DFT results

AlCsTe2 (I4/mcm, #140) was studied in r2SCAN+rVV10, where its calculated density equals 4.70 g/cm^3, its E_compound − E_competing phases equals 21 meV per atom and its cohesive energy per atom equals 3.35 eV/atom. Within r2SCAN+rVV10, Rh3LuC (Pm-3m, #221) is found to have a calculated density of 11.90 g/cm^3, an E_compound − E_competing phases of 27 meV per atom, a cohesive energy per atom of 6.54 eV/atom and a Fermi-level density of states of 0.08 per eV per atom. K2P2S6 (Immm) was studied in r2SCAN meta-GGA, where its calculated density equals 2.08 g/cm^3, its E_compound − E_competing phases equals -41 meV per atom and its cohesive energy per atom equals 3.40 eV/atom. Pr2PdZn16 (R3m) was studied in r2SCAN meta-GGA, where its calculated density equals 7.82 g/cm^3, its E_compound − E_competing phases equals -1 meV per atom and its Fermi-level density of states equals 0.35 per eV per atom. Within r2SCAN meta-GGA, In2Te (Fmmm, #69) is found to have a calculated density of 6.65 g/cm^3, an E_compound − E_competing phases of 98 meV per atom, a cohesive energy per atom of 2.58 eV/atom and a Fermi-level density of states of 0.37 per eV per atom. In the lab, In2Te (phase not stated) shows a density of 6.47 g/cm³. Within r2SCAN meta-GGA, Mg16Sr7TlO24 (Fmmm, #69) is found to have a calculated density of 4.50 g/cm^3, an E_compound − E_competing phases of 96 meV per atom and a cohesive energy per atom of 5.08 eV/atom. Within HSE06+D3, TaSe7F48 (R-3, #148) is found to have a calculated density of 3.28 g/cm^3 and an E_compound − E_competing phases of 38 meV per atom. Within r2SCAN+rVV10, Pb2O3 (P21/c, #14) is found to have a calculated density of 10.01 g/cm^3, an E_compound − E_competing phases of -5 meV per atom and a cohesive energy per atom of 4.10 eV/atom. As measured, it has a density of 10.05 g/cm³ (298 K). Bi3ScO6 (Ia-3) was studied in r2SCAN meta-GGA, where its calculated density equals 8.10 g/cm^3, its E_compound − E_competing phases equals 123 meV per atom and its cohesive energy per atom equals 4.60 eV/atom. Within r2SCAN meta-GGA, Hf4InN2 (Cmcm) is found to have a calculated density of 12.82 g/cm^3, an E_compound − E_competing phases of 117 meV per atom, a cohesive energy per atom of 6.47 eV/atom and a Fermi-level density of states of 0.35 per eV per atom. AlFe8Ta2Ti (R3m, #160) was studied in r2SCAN meta-GGA, where its calculated density equals 9.34 g/cm^3, its E_compound − E_competing phases equals 20 meV per atom, its cohesive energy per atom equals 5.28 eV/atom and its Fermi-level density of states equals 0.51 per eV per atom. TaBa2Li3N4 (C2/c, #15) was studied in r2SCAN+rVV10, where its calculated density equals 5.81 g/cm^3, its E_compound − E_competing phases equals -14 meV per atom and its cohesive energy per atom equals 4.76 eV/atom. Within r2SCAN meta-GGA, Nb54C (P4/mmm) (no spin) is found to have a calculated density of 8.50 g/cm^3, a cohesive energy per atom of 6.44 eV/atom and a Fermi-level density of states of 1.372 per eV per atom. Within HSEsol, Sn8Mg8Sb15N (C2, #5) is found to have a calculated density of 4.88 g/cm^3 and an E_compound − E_competing phases of 91 meV per atom. TiZrO4 (P2/c, #13) (no spin) was studied in r2SCAN+rVV10, where its calculated density equals 5.34 g/cm^3 and its cohesive energy per atom equals 7.29 eV/atom. When TiZrO4 (orthorhombic, Pbcn) is measured, the density is 5.15 g/cm³ (theoretical density from unit cell). Within r2SCAN+D4, ScAsTe (Pnma, #62) is found to have a calculated density of 6.17 g/cm^3 and an E_compound − E_competing phases of 30 meV per atom. Within r2SCAN meta-GGA, CaSn3 (Pm-3m) is found to have a calculated density of 6.18 g/cm^3, an E_compound − E_competing phases of 53 meV per atom, a cohesive energy per atom of 3.32 eV/atom and a Fermi-level density of states of 0.24 per eV per atom. Experimentally, it has a density of 5.989 g/cm³ (298 K). Within r2SCAN meta-GGA, Rh2YGe2 (I4/mmm, #139) is found to have a calculated density of 8.39 g/cm^3, an E_compound − E_competing phases of -40 meV per atom, a cohesive energy per atom of 5.50 eV/atom and a Fermi-level density of states of 0.48 per eV per atom. AlPO4 (Pnma, #62) was studied in r2SCAN+U, where its calculated density equals 3.33 g/cm^3 and its E_compound − E_competing phases equals 66 meV per atom. Experimentally, AlPO4 (berlinite (trigonal), P3121) has a density of 2.62 g/cm³ (from lattice parameters). ZrAgKS3 (Cmcm, #63) was studied in r2SCAN+rVV10, where its calculated density equals 4.11 g/cm^3, its E_compound − E_competing phases equals 34 meV per atom and its cohesive energy per atom equals 4.57 eV/atom. IrThP (I41md, #109) was studied in r2SCAN meta-GGA, where its calculated density equals 12.57 g/cm^3, its E_compound − E_competing phases equals -78 meV per atom, its cohesive energy per atom equals 6.89 eV/atom and its Fermi-level density of states equals 0.53 per eV per atom. Within r2SCAN meta-GGA, Al2BaTe2Se2 (Cccm, #66) is found to have a calculated density of 4.34 g/cm^3, an E_compound − E_competing phases of 24 meV per atom and a cohesive energy per atom of 3.97 eV/atom. Within r2SCAN+rVV10, CuNaS2 (P21/c, #14) is found to have a calculated density of 3.18 g/cm^3, an E_compound − E_competing phases of 100 meV per atom and a cohesive energy per atom of 3.42 eV/atom. Zn2HgTe3 (Cc, #9) was studied in r2SCAN+rVV10, where its calculated density equals 6.57 g/cm^3, its E_compound − E_competing phases equals 4 meV per atom and its cohesive energy per atom equals 2.34 eV/atom.